compound	system	functional	remark	result
amorphous In-Zn oxide (In:Zn = 1:3)	Zn atom (bonded to 5 O; 2.45 Å from the defect) at two interstitial H from a split H2 (charge 0; as one H on metal and a hydroxyl; the metals nearest to either H are Zn at 1.6 Å, Zn at 1.7 Å, Zn at 2.5 Å, Zn at 2.5 Å and In at 2.7 Å)	LAK on r2SCAN geometries	such values missed their lab check; a learned potential made the glass; includes a lasting rearrangement of the glass	QCC C_Q for Zn-67 13.5 MHz
a-InZnO (In:Zn = 1:2)	Zn atom (bonded to 5 O; 3.53 Å from the defect) at an O vacancy (charge 0; the missing O was bonded to 3 In and 2 Zn; nearest metals Zn at 1.6 Å, In at 1.9 Å, In at 2.4 Å, Zn at 2.4 Å and In at 2.7 Å)	DFT (r2SCAN)	such values missed their lab check; a learned potential made the glass; includes a lasting rearrangement of the glass	QCC C_Q for Zn-67 -7.5 MHz; asymmetry parameter η of the electric field gradient tensor 0.74
a-GaZnO (Ga:Zn = 1:1)	Zn atom (bonded to 5 O at 1.96 to 2.21 Å), defect-free, quenched sample 3	r2SCAN with semicore states	such values missed their lab check; a learned potential made the glass	QCC C_Q for Zn-67 -12.0 MHz
a-InZnO (In:Zn = 1:5)	Zn atom (bonded to 4 O; 3.78 Å from the defect) at an O vacancy (charge 0; the missing O was bonded to 2 In and 2 Zn; nearest metals In at 1.7 Å, Zn at 1.9 Å, Zn at 2.1 Å, In at 2.9 Å and Zn at 3.2 Å)	HSE06 on r2SCAN geometries	such values missed their lab check; a learned potential made the glass; it may ionize in a larger cell	QCC C_Q for Zn-67 -14.2 MHz
a-InZnO (In:Zn = 2:1)	Zn atom (bonded to 4 O at 1.94 to 2.06 Å), defect-free, quenched sample 8	LAK on r2SCAN geometries	such values missed their lab check; a learned potential made the glass; the sign means little, as η is near 1	QCC C_Q for Zn-67 16.6 MHz
a-GaZnO (Ga:Zn = 1:5)	Zn atom (bonded to 4 O at 1.96 to 2.12 Å) (the higher in coupling of 2 such), defect-free, quenched sample 4	r2SCAN with semicore states	such values missed their lab check; a learned potential made the glass	QCC C_Q for Zn-67 40.2 MHz
a-InZnO (In:Zn = 1:1)	Zn atom (bonded to 4 O; 3.95 Å from the defect) at interstitial H (charge +1; as a hydroxyl; nearest metals Zn at 2.5 Å, Zn at 2.6 Å, Zn at 2.6 Å, In at 2.6 Å and In at 2.8 Å)	HSE06 on r2SCAN geometries	such values missed their lab check; a learned potential made the glass; the sign means little, as η is near 1	QCC C_Q for Zn-67 -23.7 MHz
a-GaZnO (Ga:Zn = 1:2)	Zn atom (bonded to 4 O; 3.27 Å from the defect) at interstitial H (charge -1; as H on metal; nearest metals Ga at 1.6 Å, Ga at 2.4 Å, Zn at 3.0 Å, Zn at 3.2 Å and Zn at 3.3 Å)	DFT (r2SCAN)	such values missed their lab check; a learned potential made the glass; usually not the lowest form at this charge; includes a lasting rearrangement of the glass; the sign means little, as η is near 1	QCC C_Q for Zn-67 -17.8 MHz; asymmetry parameter η of the electric field gradient tensor 0.95
amorphous In-Ga-Zn oxide (In:Ga:Zn = 3:1:2)	Zn atom (bonded to 4 O; 2.75 Å from the defect) at interstitial H (charge -1; as a hydroxyl; nearest metals Ga at 2.6 Å, In at 2.7 Å, In at 2.7 Å, Zn at 2.8 Å and Zn at 2.8 Å)	DFT (r2SCAN)	such values missed their lab check; a learned potential made the glass; metals trap two of the electrons, and in HSE06 such forms are almost never as stable as charge +1; includes a lasting rearrangement of the glass	QCC C_Q for Zn-67 27.2 MHz; asymmetry parameter η of the electric field gradient tensor 0.40
amorphous InGaZnO_x (In/Ga/Zn molar ratio 5/1/6)	Zn atom (bonded to 4 O; 3.50 Å from the defect) at an O vacancy (charge 0; the missing O was bonded to 3 In; nearest metals In at 1.5 Å, In at 2.2 Å, In at 2.6 Å, In at 3.5 Å and Zn at 3.5 Å)	DFT (r2SCAN)	such values missed their lab check; a learned potential made the glass; includes a lasting rearrangement of the glass	QCC C_Q for Zn-67 16.0 MHz; asymmetry parameter η of the electric field gradient tensor 0.47
amorphous InGaZnO_x (In/Ga/Zn molar ratio 1/1/4)	Zn atom (bonded to 4 O; 2.81 Å from the defect) at interstitial H (charge -1; as a hydroxyl; nearest metals Zn at 2.5 Å, Zn at 2.5 Å, In at 2.7 Å, Zn at 2.7 Å and Zn at 2.8 Å)	LAK on r2SCAN geometries	such values missed their lab check; a learned potential made the glass; metals trap two of the electrons, and in HSE06 such forms are almost never as stable as charge +1; includes a lasting rearrangement of the glass	QCC C_Q for Zn-67 -25.5 MHz
amorphous In-Ga-Zn oxide (In:Ga:Zn = 2:1:3)	Zn atom (bonded to 4 O at 1.97 to 2.01 Å), defect-free, quenched sample 6	r2SCAN with semicore states	such values missed their lab check; a learned potential made the glass	QCC C_Q for Zn-67 45.0 MHz
amorphous InGaZnO_x (In/Ga/Zn molar ratio 1/3/6)	Zn atom (bonded to 4 O at 1.94 to 2.04 Å) (the lower in coupling of 2 such), defect-free, quenched sample 6	r2SCAN with semicore states	such values missed their lab check; a learned potential made the glass	QCC C_Q for Zn-67 -9.4 MHz
amorphous InGaZnO_x (In/Ga/Zn molar ratio 1/2/1)	Zn atom (bonded to 4 O at 1.96 to 2.13 Å), defect-free, quenched sample 8	r2SCAN with semicore states	such values missed their lab check; a learned potential made the glass	QCC C_Q for Zn-67 42.5 MHz
amorphous Ga-Zn oxide (Ga:Zn = 2:1)	Zn atom (bonded to 3 O; 3.86 Å from the defect) at interstitial H (charge -1; as a hydroxyl; nearest metals Ga at 2.5 Å, Ga at 2.7 Å, Ga at 3.1 Å, Ga at 3.3 Å and Ga at 3.3 Å)	HSE06 on r2SCAN geometries	such values missed their lab check; a learned potential made the glass; metals trap two of the electrons; includes a lasting rearrangement of the glass	QCC C_Q for Zn-67 46.7 MHz
amorphous InGaZnO_x (In/Ga/Zn molar ratio 2/1/1)	Zn atom (bonded to 4 O; 3.29 Å from the defect) at an O vacancy with one H 2.3 Å away (charge -1; as H on metal; the missing O was bonded to 1 In and 2 Ga; the metals nearest to the vacant site are Ga at 1.7 Å, In at 1.7 Å, Ga at 2.2 Å, Zn at 3.2 Å and In at 3.2 Å)	DFT (r2SCAN)	such values missed their lab check; a learned potential made the glass; it may ionize in a larger cell; metals trap two of the electrons, and in HSE06 such forms are almost never as stable as charge +1	QCC C_Q for Zn-67 -22.7 MHz; asymmetry parameter η of the electric field gradient tensor 0.44